Computed values

Crystal & System & Method & Remark & Result \\
\hline
clean W(110) surface & reaction Mo(C6H6)2 → C12H11Mo* + H* (by C-H scission), cell footprint 1.13 nm², gas pressure set to 10 Pa & transition-state theory on optB88-vdW//r²SCAN+rVV10 & r2SCAN+rVV10 missed its lab check on sticking probabilities; a structure isn't fully relaxed; assumes that the H is carried off; crowded by its periodic images; the adsorbed molecule has a nearly broken bond & log10 of the net rate per site in s⁻¹ at 150 °C, ignoring competing reactions 1.2; log10 of the net rate per site in s⁻¹ at 250 °C, ignoring competing reactions 3.6; log10 of the net rate per site in s⁻¹ at 350 °C, ignoring competing reactions 4.1; log10 of the net rate per site in s⁻¹ at 450 °C, ignoring competing reactions 4.1 \\
amorphous Ta2O5 with 4.7 OH per nm² & reaction HfI4 → HfI3* + I*, 1.27 nm² cell, gas at 10 Pa & transition-state theory on HSE06-D3(BJ)//r²SCAN+rVV10 & r2SCAN+rVV10 missed its lab check on sticking probabilities; a lower path may exist; includes a surface proton's move; one patch of a glass that a learned potential made; the product can fall back, so it assumes a further step that takes 1 s; the saddle covers only part of the step; the slab has a lower form; with estimated vibrations & log10 of the net rate per site in s⁻¹ at 150 °C, ignoring competing reactions -6.2; log10 of the net rate per site in s⁻¹ at 250 °C, ignoring competing reactions -5.3; log10 of the net rate per site in s⁻¹ at 350 °C, ignoring competing reactions -4.7; log10 of the net rate per site in s⁻¹ at 450 °C, ignoring competing reactions -4.3 \\
O-covered TiN(111) (1 ML O in the sites the next N layer would occupy), 1/3 of the O carrying H & reaction O-H* + MoOCl4 → O-MoOCl3* + HCl, cell footprint 0.93 nm², gas pressure set to 10 Pa & transition-state theory on rev-vdW-DF2//r²SCAN+rVV10 & this method missed its lab check on sticking probabilities; a lower path may exist; includes a rearrangement of the surface; with estimated vibrations & log10 of the net rate per site in s⁻¹ at 150 °C, ignoring competing reactions 4.2; log10 of the net rate per site in s⁻¹ at 250 °C, ignoring competing reactions 4.2; log10 of the net rate per site in s⁻¹ at 350 °C, ignoring competing reactions 4.1; log10 of the net rate per site in s⁻¹ at 450 °C, ignoring competing reactions 4.1 \\
bare Mo(110) & reaction [C2H3O]* + Ru(EtCp)2 → EtCp* + [C2H3O]Ru(EtCp)* (Ru(EtCp)2 = bis(ethylcyclopentadienyl)ruthenium) at a full inhibitor layer of acetic acid (bound by AcOH → C2H3O* + O* + ½ H2; 3.9 per nm²), 1.54 nm² cell, gas at 10 Pa & transition-state theory on rev-vdW-DF2//r²SCAN+rVV10 & not checked against measurements; a product has no bond to the surface, and might desorb; an unconfirmed saddle; its electronic state is in doubt; the product can fall back, so it assumes a further step that takes 1 s; with estimated vibrations & log10 of the net rate per site in s⁻¹ at 150 °C, ignoring competing reactions -28.9; log10 of the net rate per site in s⁻¹ at 250 °C, ignoring competing reactions -26.1; log10 of the net rate per site in s⁻¹ at 350 °C, ignoring competing reactions -24.2 \\
methylated amorphous SiO2 (a model of SiOCH), with 2.8 Si-CH3 and 1.4 OH per nm² & reaction O-H* + Ru(chd)(CO)3 → O-Ru(CO)3(chd·H)* (Ru(chd)(CO)3 = tricarbonyl(1,3-cyclohexadiene)ruthenium) at a full inhibitor layer of bis(dimethylamino)dimethylsilane (bound by SiMe2(NMe2)2 + H* → SiC4H12N* + C2H7N; 0.7 per nm²), 1.45 nm² cell, gas at 10 Pa & transition-state theory on HSE06-D3(BJ)//r²SCAN+rVV10 & not checked against measurements; from a constrained structure, not a true saddle; one patch of a glass that a learned potential made; the final products' energy is unknown; the slab may have a lower form; with estimated vibrations & log10 of the net rate per site in s⁻¹ at 150 °C, ignoring competing reactions -37.2; log10 of the net rate per site in s⁻¹ at 250 °C, ignoring competing reactions -30.6; log10 of the net rate per site in s⁻¹ at 350 °C, ignoring competing reactions -26.1 \\
wurtzite CoO(0001) with 5.7 bridging OH per nm² (a model of native cobalt oxide) & reaction Ru(EtCp)2 → C14H17Ru* + H* (by C-H scission; Ru(EtCp)2 = bis(ethylcyclopentadienyl)ruthenium) at a full inhibitor layer of acetic acid (bound by AcOH + OH* → C2H3O2* + H2O; 5.7 per nm²), cell footprint 1.40 nm², gas pressure set to 10 Pa & transition-state theory on optB88-vdW//r²SCAN+rVV10 & not checked against measurements; a higher saddle may lie on the way; the product can fall back, so it assumes a further step that takes 1 s; this method nearly closes the oxide's gap; with estimated vibrations & log10 of the net rate per site in s⁻¹ at 150 °C, ignoring competing reactions -33.6; log10 of the net rate per site in s⁻¹ at 250 °C, ignoring competing reactions -29.9; log10 of the net rate per site in s⁻¹ at 350 °C, ignoring competing reactions -27.4 \\
bare Ru(0001) & reaction HfCp(NMe2)3 → C11H22HfN3* + H* (by C-H scission; HfCp(NMe2)3 = (cyclopentadienyl)tris(dimethylamido)hafnium) at a full inhibitor layer of 1-hexyne (bound by BuCCH → C6H9* + ½ H2; 6.3 per nm²), less one molecule per cell,, 1.57 nm² cell, gas at 10 Pa & transition-state theory on optB88-vdW//r²SCAN+rVV10 & not checked against measurements; from a constrained structure, not a true saddle; the final products' energy is unknown; with estimated vibrations & log10 of the net rate per site in s⁻¹ at 150 °C, ignoring competing reactions -60.3; log10 of the net rate per site in s⁻¹ at 250 °C, ignoring competing reactions -50.1; log10 of the net rate per site in s⁻¹ at 350 °C, ignoring competing reactions -43.1 \\
OH- and NH-terminated β-Si$_3$N$_4$(0001) (6.0 OH/nm², 6.0 NH/nm²) & reaction O-H* + HfCpCl3 → O-Hf(C5H5)Cl2* + HCl (HfCpCl3 = trichloro(cyclopentadienyl)hafnium), cell footprint 1.50 nm², gas pressure set to 10 Pa & transition-state theory on rev-vdW-DF2//r²SCAN+rVV10 & this method missed its lab check on sticking probabilities; includes a surface proton's move; the slab has a lower form & log10 of the net rate per site in s⁻¹ at 150 °C, ignoring competing reactions -2.2; log10 of the net rate per site in s⁻¹ at 250 °C, ignoring competing reactions -2.2; log10 of the net rate per site in s⁻¹ at 350 °C, ignoring competing reactions -2.1; log10 of the net rate per site in s⁻¹ at 450 °C, ignoring competing reactions -2.0 \\